First-principles data

RuCrSr₂O₆ (P4/mcc) by r2SCAN+U with spin-orbit coupling => canting angle 0.61 °, weak moment per magnetic atom 0.036 μB
MnPoO3 (Pnma) by r2SCAN+U with spin-orbit coupling => canting angle 1.68 °, weak moment per magnetic atom 0.140 μB
ThMnO₃ (Pnma) by r2SCAN+U with spin-orbit coupling => canting angle 0.51 °, weak moment per magnetic atom 0.041 μB
manganese(II) sulfate (Cmcm) by r2SCAN+U with spin-orbit coupling => canting angle 0.10 °, weak moment per magnetic atom 0.009 μB